First-principles data

r²SCAN predicts that Y2AgSi in Fm-3m (remark: without LO-TO splitting) has a highest phonon wavenumber at q = 0 (without LO–TO splitting) of 222 1/cm.

HSE06 gives FeV2 in P-3m1 (under 2.5 GPa) (remark: without LO-TO splitting) a highest phonon wavenumber at q = 0 (without LO–TO splitting) of 332 1/cm.

PET-OMat-S (machine-learned potential) predicts that HfZr5N6 in P4/mmm (remark: without LO-TO splitting) has a highest phonon wavenumber at q = 0 (without LO–TO splitting) of 516 1/cm.

GGA-PBEsol gives CrRu4V3 in Im-3m (remark: without LO-TO splitting) a highest phonon wavenumber at q = 0 (without LO–TO splitting) of 270 1/cm.

HSE12s+SOC gives Cu2Ni3Y in P6/mmm (remark: without LO-TO splitting) a highest phonon wavenumber at q = 0 (without LO–TO splitting) of 295 1/cm.

GGA-PBEsol predicts that ordered SrMg0.5Zn0.5 in R3m (remark: without LO-TO splitting) has a highest phonon wavenumber at q = 0 (without LO–TO splitting) of 239 1/cm.

SevenNet-l3i5 (machine-learned potential) gives Br4CuSr in I4/mcm (remark: without LO-TO splitting) a highest phonon wavenumber at q = 0 (without LO–TO splitting) of 198 1/cm.

r²SCAN gives Ti3Ir2NiAl3 in P-62m (+3% biaxial strain in the (0001) plane) (remark: without LO-TO splitting) a highest phonon wavenumber at q = 0 (without LO–TO splitting) of 346 1/cm.

r²SCAN gives AgIn3As2Te2 in P-4m2 (remark: without LO-TO splitting) a highest phonon wavenumber at q = 0 (without LO–TO splitting) of 210 1/cm.

GGA-PBEsol gives Cl8HfTh in I-4m2 (ε_biax = +1.5% in the (110) plane, all other strains zero) (remark: without LO-TO splitting) a highest phonon wavenumber at q = 0 (without LO–TO splitting) of 333 1/cm.

GGA-PBEsol predicts that Cs2PbCl3I in I4mm (remark: without LO-TO splitting) has a highest phonon wavenumber at q = 0 (without LO–TO splitting) of 173 1/cm.

r²SCAN predicts that CNVW3 in Imm2 (+3% equibiaxial strain in (010)) (remark: without LO-TO splitting) has a highest phonon wavenumber at q = 0 (without LO–TO splitting) of 667 1/cm.

r²SCAN gives MgPb3Se6Sn2 in P3m1 (+3.6% shear deformation between [11-20] and [1-100]) (remark: without LO-TO splitting) a highest phonon wavenumber at q = 0 (without LO–TO splitting) of 242 1/cm.

r²SCAN gives Ba2MnO6Te in Fm-3m (+1.5% equibiaxial strain in (001)) (remark: not the ground state; without LO-TO splitting) a highest phonon wavenumber at q = 0 (without LO–TO splitting) of 652 1/cm.

HSEsol gives Ba2CuNTi in P4/mmm (remark: without LO-TO splitting) a highest phonon wavenumber at q = 0 (without LO–TO splitting) of 433 1/cm.

SevenNet-0 (machine-learned potential) gives RbKH2 in R3m (remark: without LO-TO splitting) a highest phonon wavenumber at q = 0 (without LO–TO splitting) of 655 1/cm.